DFT results

| Formula | Space group | Case | Theory | Remark | A_iso(⁶⁹Ga) [MHz] | b(⁶⁹Ga) (axial hf term, A∥ = a + 2b) [MHz] |
|---|---|---|---|---|---|---|
| wurtzite GaN | P6_3mc, no. 186 | Li interstitial defect complexed with a Mn atom occupying a Ga lattice site, charge 0, spin 5/2, about Cs symmetry, nucleus: Ga with 4 N at 1.92 to 1.96 Å, 3.18 Å from the atom with the most spin, mean of 2 alike | r2SCAN on HSE06 geometries | the isotropic part lacks core polarization; in a test radical the isotropic part was over 25% off the all-electron value | 8.34 | 0.51 |